First-principles data

DFT-r2SCAN run on Cu5Be5Zn2 (P4mm) finished: formation energy = -0.1 eV/atom
DFT-r2SCAN run on SbBrF2 (Pca21, No. 29) finished: formation energy = -1.9 eV/atom
DFT-r2SCAN run on K3BiTe3 (P213, No. 198) finished: formation energy = -1.0 eV/atom
DFT-r2SCAN run on Cr2ZrVO6 (P-31c, No. 163) finished: formation energy = -2.7 eV/atom
r²SCAN+U run on GaMoO3 (P63/mmc, No. 194) finished: formation energy = -2.1 eV/atom
DFT-r2SCAN run on Pt5P5HS5Cl2 (Cc, No. 9) finished: formation energy = -0.6 eV/atom
r²SCAN+rVV10 run on InGa7Se11 (P1, No. 1) finished: formation energy = -0.7 eV/atom
r²SCAN+U+rVV10 run on V2O4F (C2/m, No. 12) finished: formation energy = -2.3 eV/atom
DFT-PBEsol run on RhPdBe2 (Fm-3m, No. 225) finished: formation energy = -0.7 eV/atom
DFT-r2SCAN run on ZnTiO3 (C2/m) finished: formation energy = -2.6 eV/atom [experimental value: ZnTiO3 (R-3): formation enthalpy -309.1 kcal/mol (298 K)]
DFT-r2SCAN run on Re3Ru2OsB9 (P3m1) finished: formation energy = -0.4 eV/atom
DFT-r2SCAN run on Cs4Hg3ZnIn2Al2Te12 (C2/c, No. 15) finished: formation energy = -0.8 eV/atom